Simulation summary

When amorphous indium gallium zinc oxide (In:Ga:Zn = 4:1:1 in atomic ratio) with interstitial hydrogen (174-atom model no. 2, E_F = E_CBM, chemical potential from ½H2) is calculated with HISS (remark: a learned potential made the glass; not checked against measurements; includes a lasting rearrangement of the glass), the minimum formation energy across sites in the -1 charge state (O–H configuration with two electrons trapped nearby) is 0.13 eV.

We ran HSE06 (relaxed in HSE06) on an O vacancy in amorphous In-Zn oxide (In:Zn = 1:1) (162-atom sample no. 5, Fermi level at the conduction band minimum, against ½O2) (remark: a learned potential made the glass; not checked against measurements) and found that its lowest defect formation energy over all sites, charge state 0 is 2.49 eV.

When H_i defect in amorphous In-Ga oxide, cation ratio In:Ga = 3:1 (180-atom model no. 1, E_F = E_CBM, chemical potential from ½H2) is calculated with DFT-HSE06 (remark: a learned potential made the glass; not checked against measurements), the lowest defect formation energy over all sites, charge state +1 is -1.36 eV and the defect formation energy at the lowest-energy site (q = -1, only the hydride counted for q = -1) is 0.78 eV.

We ran DD-PBE0 on H interstitial in low-density amorphous InGaZnO4 (5.24 g/cm³) (168-atom model no. 1, E_F = E_CBM, chemical potential from ½H2) (remark: a learned potential made the glass; not checked against measurements) and found that its lowest defect formation energy over all sites, charge state +1 is -0.06 eV, its defect formation energy at the lowest-energy site (q = -1, only the hydride counted for q = -1) is -0.55 eV and its minimum formation energy across sites in the -1 charge state (O–H configuration with two electrons trapped nearby) is -1.23 eV.

We ran DFT-HSE06 on oxygen vacancy in 2:1:2 amorphous In-Ga-Zn oxide (In:Ga:Zn cation ratio) (161-atom model no. 4, E_F = E_CBM, chemical potential from ½O2) (remark: a learned potential made the glass; not checked against measurements; corrected for the glass's own relaxation) and found that its lowest defect formation energy over all sites, charge state +2 is 1.67 eV.

When H_i defect in amorphous Ga-Zn oxide, cation ratio Ga:Zn = 1:1 (162-atom model no. 4, E_F = E_CBM, chemical potential from ½H2) is calculated with DFT-HSE06 (remark: a learned potential made the glass; not checked against measurements; includes a lasting rearrangement of the glass), the minimum formation energy across sites in the -1 charge state (O–H configuration with two electrons trapped nearby) is 0.18 eV.

We ran DD-PBE0 on interstitial H in amorphous In-Ga-Zn oxide (In:Ga:Zn = 1:3:2) (168-atom sample no. 1, Fermi level at the conduction band minimum, against ½H2) (remark: a learned potential made the glass; not checked against measurements) and found that its lowest defect formation energy over all sites, charge state +1 is -0.31 eV and its defect formation energy at the lowest-energy site (q = -1, only the hydride counted for q = -1) is -0.11 eV.

When oxygen vacancy in amorphous mixed In–Zn oxide, metal ratio In:Zn = 1:5 (150-atom model no. 4, E_F = E_CBM, chemical potential from ½O2) is calculated with HISS (remark: a learned potential made the glass; not checked against measurements; corrected for the glass's own relaxation), the lowest defect formation energy over all sites, charge state +2 is 2.61 eV and the lowest defect formation energy over all sites, charge state 0 is 3.07 eV.

When H interstitial defect in amorphous Ga2O3 (180-atom model no. 2, E_F = E_CBM, chemical potential from ½H2) is calculated with HISS (remark: a learned potential made the glass; not checked against measurements; includes a lasting rearrangement of the glass), the minimum formation energy across sites in the -1 charge state (O–H configuration with two electrons trapped nearby) is -0.20 eV.

When interstitial H in amorphous In-Ga-Zn oxide (In:Ga:Zn = 2:3:1) (174-atom sample no. 5, Fermi level at the conduction band minimum, against ½H2) is calculated with HISS (remark: a learned potential made the glass; not checked against measurements; includes a lasting rearrangement of the glass), the minimum formation energy across sites in the -1 charge state (O–H configuration with two electrons trapped nearby) is -0.05 eV.

When oxygen vacancy in 10:1:1 amorphous In-Ga-Zn oxide (In:Ga:Zn cation ratio) (177-atom model no. 7, E_F = E_CBM, chemical potential from ½O2) is calculated with DFT-HSE06 (remark: a learned potential made the glass; not checked against measurements), the lowest defect formation energy over all sites, charge state +2 is 1.25 eV and the lowest defect formation energy over all sites, charge state 0 is 1.97 eV.

We ran DD-PBE0 on O-site vacancy in the amorphous phase of In2O3 (180-atom model no. 7, E_F = E_CBM, chemical potential from ½O2) (remark: a learned potential made the glass; not checked against measurements) and found that its lowest defect formation energy over all sites, charge state +2 is 1.63 eV and its lowest defect formation energy over all sites, charge state 0 is 1.87 eV.